| compound | symmetry | theory | surface energy [J/m^2] |
|---|---|---|---|
| VCrAl(10-12) | P-3m1 | r2SCAN | 2.2 |